Compound & Symmetry & Method & Remark & Result \\
\hline
Na3VS2Se2 & Fmm2 & HSE & without LO-TO splitting & highest Γ-point phonon frequency 491 cm^-1 \\
ordered Ga0.2Al0.8N & Imm2 & M06-SX & - & theoretical minimum vertical band gap 4.712 eV \\